CdHg4SeTe4 [P1] was studied in PET-MAD-S 1.6 (machine-learned potential), where its bulk modulus equals 40 GPa.
Within PBEsol, K4CuAgSbBi [Cm] is found to have a bulk modulus of 18 GPa.
La3AlGa3 [Imm2] was studied in r2SCAN, where its bulk modulus equals 55 GPa.
Within PET-OMat-S (machine-learned potential), InAlBAs3 [Pm] is found to have a bulk modulus of 68 GPa.
Sr2ZnPAs [P2_1/m] was studied in PBEsol, where its bulk modulus equals 40 GPa.
LuBiO4 [P21/c] was studied in SevenNet-0 (machine-learned potential), where its bulk modulus equals 92 GPa.
Within PBEsol, Hf2SnSiO8 [Imm2] is found to have a bulk modulus of 221 GPa.
CrFe2Pd8 [C2/m] was studied in PBEsol (remark: not the ground state), where its bulk modulus equals 185 GPa.
Within MACE-MPA-0 (machine-learned potential), IrAu2Zn5 [I4/mmm] is found to have a bulk modulus of 130 GPa.
AlGa2PAs2 [C2/m] was studied in r2SCAN, where its bulk modulus equals 87 GPa.
MgTl2SiSe4 [I-42m] was studied in AM05, where its bulk modulus equals 27 GPa.
Y4HfC4N [I4/m] was studied in PET-OMat-S (machine-learned potential), where its bulk modulus equals 140 GPa.
Within MACE-MPA-0 (machine-learned potential), MnFe4Ni5 [P4/m] is found to have a bulk modulus of 170 GPa.
Within LDA, Pb7S6Te [R-3m] is found to have a bulk modulus of 62 GPa.
Sc4CSeS2 [I4/mmm] was studied in r2SCAN, where its bulk modulus equals 105 GPa.
SrBeAsH [P3m1] was studied in SevenNet-0 (machine-learned potential), where its bulk modulus equals 67 GPa.
Within HSE06, Ca3Bi3As2PSe3 [Cm] is found to have a bulk modulus of 54 GPa.
CsRbH2Br2Cl2 [C2] was studied in HSE06, where its bulk modulus equals 9 GPa.
Within EAM (force field), Au2Cu3 [R-3m] is found to have a bulk modulus of 131 GPa.
ZrSc2Pt3Zn3 [Amm2] was studied in HSE06, where its bulk modulus equals 119 GPa.
distrontium silicate [P2_1/m] was studied in PBEsol, where its bulk modulus equals 66 GPa.
Within rVV10, NbSn3S8 [C2/m] is found to have a bulk modulus of 37 GPa.
PdPtSi2 [Pmn2_1] was studied in r2SCAN, where its bulk modulus equals 177 GPa.
Within PBEsol, W2MoGe3Si3 [I4mm] is found to have a bulk modulus of 206 GPa.
PdAuBi6 [R-3] was studied in PET-OMAD-S (machine-learned potential), where its bulk modulus equals 60 GPa.
Mg3HgSe4 [P-43m] was studied in r2SCAN, where its bulk modulus equals 50 GPa.
Within PBEsol, Ba4Sr2N3H3 [C2/m] is found to have a bulk modulus of 37 GPa.
NaAl2TaO6 [R-3] was studied in SevenNet-0 (machine-learned potential), where its bulk modulus equals 136 GPa.
ScMnS2 [P4/mmm] was studied in PBEsol, where its bulk modulus equals 83 GPa.
Na2LiSc6Nb3N12 [Fmm2] was studied in PBEsol, where its bulk modulus equals 159 GPa.
ZrRhAs [Pnma] was studied in PET-OMAD-S (machine-learned potential), where its bulk modulus equals 179 GPa.
Zr3Rh2PdAl3 [P-62m] was studied in HSE06, where its bulk modulus equals 156 GPa.